Simulation summary

Q: What does PBEsol ΔSCF on r2SCAN+rVV10 geometries give for a C atom (in C10H9Ni; bonded to 2 C, and to 3 Mo of the surface) of reacted NiCp2 (split into C10H9Ni (on Mo) and H (on Mo)) on pristine Mo(110) (at a coverage of 0.89/nm²) (remark: not checked against measurements; other products may be lower)?
A: The shift in C 1s core ionisation energy (binding energy plus adsorbate-free surface work function) relative to carbon attached to 4 H in CH4 gas is -2.22 eV.

Task: estimate the r2SCAN ΔSCF on r2SCAN+rVV10 geometries result for a C atom (in a molecule with no bond to the surface; bonded to N and 3 C; one of 2 alike) of intact adsorbed Mo(NtBu)2(NMe2)2 on α-cristobalite SiO2(101) surface with 4.9 single silanol groups per nm² (at a coverage of 0.61/nm²) (remark: not checked against measurements).
Answer: core-level C 1s binding-energy shift (relative to C bonded to N and 3 C in gaseous Mo(NtBu)2(NMe2)2) 0.54 eV, initial-state part of the C 1s shift (relative to C bonded to N and 3 C in gaseous Mo(NtBu)2(NMe2)2) 1.06 eV and final-state (screening) part of the C 1s shift (relative to C bonded to N and 3 C in gaseous Mo(NtBu)2(NMe2)2) -0.52 eV